DFT results

Calculations on interstitial Li in wurtzite GaN [P63mc] (charge +1) with PBEsol yield a distance from Li to N (the 3 nearest N) of 1.95 Å, a stretching force constant between Li and N (the 3 nearest N) of 2.7 eV/Å², a distance from Li to Ga (the 3 nearest Ga) of 2.31 Å, a stretching force constant between Li and Ga (the 3 nearest Ga) of 4.3 eV/Å², a distance from Li to Ga (the 4th to 6th nearest Ga) of 2.39 Å and a stretching force constant between Li and Ga (the 4th to 6th nearest Ga) of 3.4 eV/Å².